a-InZnO (In:Zn = 1:2), Zn atom (bonded to 4 O; 3.05 Å from the defect) at an O vacancy (charge +2; the missing O was bonded to 1 In and 3 Zn; nearest metals Zn at 2.5 Å, In at 2.8 Å, Zn at 2.9 Å, Zn at 3.0 Å and Zn at 3.1 Å) by HSE06 on r²SCAN geometries (remark: such values missed their lab check; a learned potential made the glass) → quadrupole coupling C_Q of ⁶⁷Zn 18.4 MHz
adsorbed SiCl3 on the Ni-terminated δ-phase Ni2Si(100) slab (lattice parameters b < a < c) with a preadsorbed O coverage of 7.6 nm⁻², periodic surface cell of 1.05 square nanometres by r²SCAN+rVV10//rev-vdW-DF2 (remark: the same calculation in rev-vdW-DF2 missed its lab check on clean surfaces; the surface itself rearranges; the layer rearranges into a higher form than its reference, and a lower one may exist; the layer has a lower arrangement that the search missed; may include a further rebuilding of the surface) → formation energy (against HCl(g), SiH4(g) and H2(g)) -4.04 eV, change in adsorption energy from the clean surface (positive if weaker) 0.19 eV
cubic yttrium oxide, vanadium-for-Y substitution, charge -1, spin 3/2, on the Y site with 6 O at a mean 2.28 Å, about S6 symmetry, nucleus: V with 6 O at 2.27 Å, part of the defect and with the most spin by hybrid DFT (HSE06) (remark: transition-metal guests' couplings missed their lab check; the orbital term is left out, and may be large) → isotropic ⁵¹V hyperfine coupling a -128 MHz, axial ⁵¹V hyperfine coupling b (A∥ = a + 2b) 6.63 MHz
CdF2(111), reaction Cd* + 2 F* + SiBr4(g) → Cd vacancy + CdFBr(g) + SiFBr3(g) at a top Cd atom (originally bonded to 7 F), 1.50 nm² cell by HSE06-D3(BJ)//r²SCAN+rVV10 (remark: r2SCAN+rVV10 missed its lab check on which materials etch) → overall reaction energy per atom removed 2.61 eV
tantalum in Im-3m, No. 229, substitutional Cr (Ta site) at the mixed-character 1/2⟨111⟩ dislocation with 71° between line and Burgers vector, dislocation with b = 1/2⟨111⟩ lying along ⟨111⟩ in the (110) slip plane, defect–image distance 8.5 Å along the line by RPBE on PBEsol geometries (remark: the same calculation in r2SCAN missed its lab check) → binding energy to the dislocation (positive if they attract) 0.64 eV
amorphous Ga-Zn oxide (Ga:Zn = 1:2), O atom (neighbours Ga at 1.83 Å (which has 5 O), Zn at 1.92 Å (4 O), Zn at 1.93 Å (3 O); 2.93 Å from the defect) at an O vacancy (charge 0; the missing O was bonded to 1 Ga and 3 Zn; nearest metals Zn at 1.4 Å, Zn at 1.8 Å, Zn at 1.8 Å, Ga at 3.2 Å and Zn at 3.2 Å), 1 eV broadening, energy scale calibrated to ZnO's measured peak by r²SCAN with half a core hole (remark: such values missed their lab check; a learned potential made the glass; includes a lasting rearrangement of the glass) → onset of the O K-edge absorption (where the cross-section reaches 0.25 Mb) 532.46 eV, centroid of the O K-edge absorption (over 528 to 548 eV) 538.71 eV, peak energy of the O K-edge absorption (1st of 2 peaks) 536.4 eV, peak energy of the O K-edge absorption (2nd of 2 peaks) 544.1 eV
m-hafnium oxide, Mg-Y pair (MgHf–YHf), charge 0, spin 1/2, about C1 symmetry, nucleus: O with 3 Hf at 2.05 to 2.14 Å, 3.28 Å from the atom with the most spin by hybrid DFT (HSE06) → isotropic ¹⁷O hyperfine coupling a -15.1 MHz, axial ¹⁷O hyperfine coupling b (A∥ = a + 2b) -12.6 MHz, quadrupole coupling eQVzz/h of ¹⁷O 0.78 MHz, field-gradient asymmetry η 0.84, net spin on the atom (in its Voronoi cell) 0.072 electrons, net s spin on the atom (in its PAW sphere) 0.002 electrons
aluminum nitride, Be-vacancy pair (BeAl–VN), charge +1, spin 1/2, about Cs symmetry, nucleus: Al with 3 N at 1.82 to 1.83 Å, 3.45 Å from the atom with the most spin by PBEsol on HSE06 geometries → quadrupole coupling eQVzz/h of ²⁷Al 26.1 MHz, net spin on the atom (in its Voronoi cell) 0.142 electrons
Ru(0001) with no preadsorbed species, band of the rock of CH3 bonded to C (the highest in wavenumber of 4 such; one mode per cell) at the reacting site after the step AlMe2(OiPr) → AlMe(OiPr)* + Me*, slab model with a cell area of 1.0 nm² by rev-vdW-DF2 (remark: not checked against measurements; the product may have lower forms) → infrared intensity (per cell, field normal to the surface) 1.3 km/mol
baddeleyite (zirconia), C-Sr pair (CO–SrZr), charge -1, spin 1/2, on the O site with 3 Zr at a mean 2.09 Å, about C1 symmetry, nucleus: Zr with 6 O at 2.04 to 2.32 Å and 1 C at 2.27 Å, 2.27 Å from the atom with the most spin by hybrid DFT (HSE06) (remark: the isotropic part is numerically unsure by about 3 MHz; the isotropic part lacks core polarization) → isotropic ⁹¹Zr hyperfine coupling a 13.4 MHz
amorphous SiO2 with 4.1 OH per nm², N atom (in C6H18N3Ta; bonded to 2 C and Ta; one of 3 alike) of the adsorbed product of the step O-H* + O-Ta(NMe2)4* → (O)2Ta(NMe2)3* + HNMe2 (earlier: Ta(NMe2)5 binds at O-H and loses NMe2 as HNMe2), coverage 0.69 per nm² by r²SCAN ΔSCF on r²SCAN+rVV10 geometries (remark: not checked against measurements; one small patch, and a learned potential made the glass; the surface is metastable, as it has a lower form; the product may have lower forms) → core-level N 1s binding-energy shift (relative to N bonded to 2 C and Ta in gaseous Ta(NMe2)5, a mean over 5 such atoms) 0.85 eV, initial-state part of the N 1s shift (relative to N bonded to 2 C and Ta in gaseous Ta(NMe2)5, a mean over 5 such atoms) 1.38 eV, final-state (screening) part of the N 1s shift (relative to N bonded to 2 C and Ta in gaseous Ta(NMe2)5, a mean over 5 such atoms) -0.53 eV
V_Si near the SiO2/Si(001) interface, model 3, 4.9 Å into the Si from interface 1, Si coordination 4 by TASK (remark: one site in one model; a nearby site is lower; a lower state of another sort isn't counted; a broken-symmetry spin state; the same calculation in HSE06 missed its lab check) → effective correlation energy U (charge +1) 0.35 eV, effective correlation energy U (charge 0) 0.58 eV, effective correlation energy U (charge -1) 0.02 eV